hybrid DFT (HSE06) gives a (10-10) thin film of N3 Sc1 Zr2 (about 11 Å thick ({211} on the underlying cubic axes)) a theoretical band gap of 0.00 eV. HISS predicts that a N4 Nb1 Ta2 Zr1(11-20) slab [P-6m2, #187] (4.5 Å film) has a theoretical band gap of 0.00 eV. DFT-PBEsol predicts that an Al2 Co3 Mg1(110) slab [P4/mmm, #123] (4.0 Å film) has a theoretical band gap of 0.00 eV. HSEsol predicts that a Bi1 Lu2 O2(101) slab [I4/mmm, #139] (7.2 Å film) has a theoretical band gap of 0.00 eV. In the lab, bulk Bi1 Lu2 O2 (ThCr2Si2 type, I4/mmm) shows a band gap of 0 eV (a metal, no gap). hybrid DFT (HSE06) predicts that a Cs2 F6 K1 Rh1(110) slab [Fm-3m, #225] (12.7 Å film) has a theoretical band gap of 4.25 eV. hybrid DFT (HSE06) predicts that Pd1 Sc1 Y1 [Pnma, #62] has a theoretical band gap of 0.00 eV. HSE12s+SOC gives an Au1 Ca2 Sr1(110) slab [P4mm, #99] (5.3 Å film) a theoretical band gap of 0.00 eV. BLYP gives an Au2 Cu1 Sc3(110) slab [P4/mmm, #123] (11.7 Å film) a theoretical band gap of 0.00 eV. TASK gives ordered Ba0.25Sr0.25Ca0.5Zr0.5Ti0.5O3 [R3m, #160] a theoretical band gap of 3.50 eV. hybrid DFT (HSE06) gives a Mg1 O4 Ru1(001) slab [P2_1/c, #14] (5.0 Å film) a theoretical band gap of 1.40 eV. SG4 gives S1 Se9 Sn3 Ti2 [Cm, #8] a theoretical band gap of 0.00 eV. hybrid DFT (HSE06) predicts that a Bi1 Ca4 I1 Te2(100) slab [I4/mmm, #139] (15.8 Å film) has a theoretical band gap of 1.81 eV. hybrid DFT (HSE06) gives As1 Cu1 Hf1 Si1 [P4/nmm, #129] a theoretical band gap of 0.00 eV. hybrid DFT (HSE06) predicts that Ca1 Co1 Sb2 [P4/nmm, #129] has a theoretical band gap of 0.00 eV. hybrid DFT (HSE06) gives YbPdIr [Imma] (remark: 4f levels left out) a theoretical band gap of 0.00 eV. DFT (LDA) gives a nanosheet of Al1 Cl1 O1 [Pca2_1, #29] (1 layer) a theoretical band gap of 4.15 eV.